Simulation summary

| formula | symmetry | method | calculated band gap [eV] |
|---|---|---|---|
| intermetallic Sc2OsPb | P4/mmm, #123 | r2SCAN | 0.00 |
| AgTa(BO3)2 | R-3, #148 | HSE06 | 4.71 |
| potassium sodium zinc antimonide KNa2Zn3Sb3 | Cm, #8 | HSEsol | 0.87 |
| LiPF6 | R-3 | HSE06 | 10.79 |
| intermetallic Pt3Ga | I-4, #82 | r2SCAN | 0.00 |
| intermetallic Mn4FeIr | P4/mmm, #123 | r2SCAN | 0.00 |
| lithium silver iodide LiAgI2 | P4/nmm, #129 | DD-RSH-CAM with spin-orbit coupling | 3.41 |
| PtSeS | P3m1 | r²SCAN+rVV10 | 0.21 |